Calculated properties

| formula | system | theory | remark | ²⁹Si a_iso [MHz] | ²⁹Si anisotropic hyperfine parameter b (with A∥ = a + 2b) [MHz] |
|---|---|---|---|---|---|
| elemental silicon | substitutional Mo atom, charge -1, spin 1/2, about D2d symmetry, nucleus: Si with 3 Si at 2.35 to 2.36 Å and 1 Mo at 2.41 Å, 2.41 Å from the atom with the most spin, mean of 4 alike | r2SCAN on HSE06 geometries | the isotropic part lacks core polarization | 40.8 | 0.79 |